PbNb₂CCl₂ [P3̄m1, #164] by r2SCAN+rVV10, for the best-conducting or the mean polarisation -> lowest plasmon energy for the electric field along the most conductive direction or averaged over directions 10.19 eV
Li2NiGe3 [P63/mmc] by r2SCAN, for the best-conducting or the mean polarisation (remark: above a zero of ε1 at 0.56 eV that is too damped to count) -> lowest plasmon energy for the electric field along the most conductive direction or averaged over directions 16.12 eV
PtTe2 [P-3m1] by r2SCAN+rVV10, for the best-conducting or the mean polarisation -> lowest plasmon energy for the electric field along the most conductive direction or averaged over directions 19.28 eV
Sr2Cu2Hg [R-3m], wavelength: 555, thickness: 10 by PBEsol, for the best-conducting or the mean polarisation -> lowest plasmon energy for the electric field along the most conductive direction or averaged over directions 6.25 eV
Na₄In₂H [Cmmm, #65] by r2SCAN+rVV10, for the best-conducting or the mean polarisation -> lowest plasmon energy for the electric field along the most conductive direction or averaged over directions 1.39 eV
low-temperature covellite (CuS), wavelength: 633, thickness: 10 by PBE, for the best-conducting or the mean polarisation -> lowest plasmon energy for the electric field along the most conductive direction or averaged over directions 1.67 eV
KNi₂Se₂ [I4/mmm, #139] by r2SCAN+rVV10, for the best-conducting or the mean polarisation -> lowest plasmon energy for the electric field along the most conductive direction or averaged over directions 2.90 eV
Y₂Sb₂TeI [P4/nmm, #129], wavelength: 633, thickness: 10 by PBE, for the best-conducting or the mean polarisation -> lowest plasmon energy for the electric field along the most conductive direction or averaged over directions 14.68 eV
MgZrRu2 [Fm-3m] by r2SCAN+rVV10, for the best-conducting or the mean polarisation -> lowest plasmon energy for the electric field along the most conductive direction or averaged over directions 13.37 eV
NbMo2Al [P42/mmc] by r2SCAN, for the best-conducting or the mean polarisation -> lowest plasmon energy for the electric field along the most conductive direction or averaged over directions 21.13 eV
YIr3C [Pm-3m], wavelength: 633, thickness: 10 by PBEsol, for the best-conducting or the mean polarisation -> lowest plasmon energy for the electric field along the most conductive direction or averaged over directions 7.99 eV
Ti₂CSb [P6₃/mmc, #194], wavelength: 800, thickness: 10 by PBEsol, for the best-conducting or the mean polarisation (remark: above a zero of ε1 at 1.75 eV that is too damped to count) -> lowest plasmon energy for the electric field along the most conductive direction or averaged over directions 16.17 eV